## fluorine substituting for oxygen in amorphous gallium zinc oxide with Ga:Zn = 1:5, at an O site originally bonded to Ga at 1.87 Å, Zn at 2.02 Å, Zn at 2.03 Å, Zn at 2.12 Å
DD-PBE0 results
remark: a learned potential made the glass; not checked against measurements; one site in one model; includes a lasting rearrangement of the glass
ΔE for filling V_O with ½F2 (q = 0 → +1, EF = E_CBM, negative if favorable): -4.59 eV
ΔE for filling V_O with ½F2 (q = +2 → +1, EF = E_CBM, negative if favorable): -5.52 eV

## Cl on O's site in amorphous Ga-Zn oxide (Ga:Zn = 2:1), mean over sites
HSE06 (relaxed in HSE06) results
remark: a learned potential made the glass; not checked against measurements
ΔE for filling V_O with ½Cl2 (q = 0 → +1, EF = E_CBM, negative if favorable): -1.36 eV
ΔE for filling V_O with ½Cl2 (q = +2 → +1, EF = E_CBM, negative if favorable): -2.42 eV

## nitrogen substituting for oxygen in amorphous gallium zinc oxide with Ga:Zn = 1:2, at an O site originally bonded to Ga at 1.77 Å, Zn at 1.90 Å, Zn at 1.96 Å
HSE06 results
remark: a learned potential made the glass; not checked against measurements, and a related check on crystals missed; one site in one model
ΔE for filling V_O with ½N2 (q = 0 → -1, EF = E_CBM, negative if favorable): 0.54 eV
ΔE for filling V_O with ½N2 (q = +2 → -1, EF = E_CBM, negative if favorable): -1.04 eV